Computed values

Cu5Si in P-62m, neutral Cu vacancy (next to 9 Cu and 3 Si), 36-atom cell
functional: DFT-r2SCAN
mean radial displacement of the defect's first coordination shell (positive outward): -0.032 Å
largest atomic shift in the host crystal: 0.036 Å

TeAsI in P2_1/m, neutral As-site vacancy (V_{As}), 24-atom host supercell
functional: r2SCAN+D3(BJ)
mean radial displacement of the defect's first coordination shell (positive outward): -0.135 Å
largest atomic shift in the host crystal: 0.769 Å

KBiSe2 in R3m, neutral Bi-site vacancy (V_{Bi}), 28-atom host supercell
functional: DFT-r2SCAN
mean radial displacement of the defect's first coordination shell (positive outward): 0.147 Å
largest atomic shift in the host crystal: 0.447 Å

Ca5Ga2Al in Fmmm, neutral Ca-site vacancy (V_{Ca}) (8-fold site), 32-atom host supercell
functional: DFT-r2SCAN
mean radial displacement of the defect's first coordination shell (positive outward): -0.048 Å
largest atomic shift in the host crystal: 0.275 Å

Ti3MoC4 in R-3m, neutral Mo-site vacancy (V_{Mo}), 32-atom host supercell
functional: DFT-r2SCAN
mean radial displacement of the defect's first coordination shell (positive outward): 0.031 Å
largest atomic shift in the host crystal: 0.052 Å

Ta5WC6 in C2/m, neutral C-site vacancy (V_{C}) (next to 6 Ta), 36-atom host supercell
functional: DFT-r2SCAN
mean radial displacement of the defect's first coordination shell (positive outward): 0.042 Å
largest atomic shift in the host crystal: 0.074 Å

Cd4SSe3 in Pm, neutral Se-on-Cd antisite (site 5 of 8), 32-atom cell
functional: DFT-r2SCAN
mean radial displacement of the defect's first coordination shell (positive outward): 0.049 Å
largest atomic shift in the host crystal: 0.167 Å

Y6Ge2Se3S in P-1, neutral Y-site vacancy (V_{Y}) (next to 2 Ge, 1 S and 3 Se), 36-atom host supercell
functional: DFT-r2SCAN
mean radial displacement of the defect's first coordination shell (positive outward): 0.029 Å
largest atomic shift in the host crystal: 0.109 Å

AlN in R3m, neutral N-site vacancy (V_{N}) (site 1 of 5), 70-atom host supercell
functional: DFT-HSE06
mean radial displacement of the defect's first coordination shell (positive outward): -0.006 Å
largest atomic shift in the host crystal: 0.091 Å

Mg4TiSiO8 in C2/m, neutral Mg-site vacancy (V_{Mg}) (6-fold site), 28-atom host supercell
functional: DFT-r2SCAN
mean radial displacement of the defect's first coordination shell (positive outward): 0.108 Å
largest atomic shift in the host crystal: 0.218 Å

CrRhPt14 in P4/mmm, neutral Pt-site vacancy (V_{Pt}) (site 3 of 5), 32-atom host supercell
functional: DFT-PBEsol
mean radial displacement of the defect's first coordination shell (positive outward): -0.055 Å
largest atomic shift in the host crystal: 0.086 Å

La2Rh2Au in Cmmm, neutral Au-on-Rh antisite (Au_{Rh}), 25-atom host supercell
functional: DFT-r2SCAN
mean radial displacement of the defect's first coordination shell (positive outward): 0.095 Å
largest atomic shift in the host crystal: 0.168 Å

Ga5Al7 in C2/m, neutral Ga-on-Al antisite (Ga_{Al}) (next to 7 Al and 5 Ga), 36-atom host supercell
functional: DFT-r2SCAN
mean radial displacement of the defect's first coordination shell (positive outward): 0.015 Å
largest atomic shift in the host crystal: 0.090 Å

In4Ga3AlSb8 in Cm, neutral In-on-Ga antisite (In_{Ga}) (site 2 of 3), 32-atom host supercell
functional: DFT-r2SCAN
mean radial displacement of the defect's first coordination shell (positive outward): 0.117 Å
largest atomic shift in the host crystal: 0.149 Å

NaCeSe2 in R-3m, neutral Na-site vacancy (V_{Na}), 28-atom host supercell
functional: DFT-PBEsol
mean radial displacement of the defect's first coordination shell (positive outward): 0.064 Å
largest atomic shift in the host crystal: 0.064 Å

SnGeSi in P-3m1, neutral Sn-on-Si antisite, 24-atom cell
functional: DFT-r2SCAN
mean radial displacement of the defect's first coordination shell (positive outward): 0.157 Å
largest atomic shift in the host crystal: 0.178 Å